First-principles data

compound; symmetry; functional; praseodymium 5d density of states at the Fermi energy per eV per praseodymium atom; cobalt 3d density of states at the Fermi energy per eV per cobalt atom; boron 2p density of states at the Fermi energy per eV per boron atom
Co5Pr2B2; No. 63; r2SCAN; 0.30; 0.56; 0.17